Hg3Zn3Se4Te2 in Cm, no. 8
functional: vdW-DF-C09
remark: doubtful: it includes the strain energy of another functional's geometry
heat of formation: -0.3 eV atom⁻¹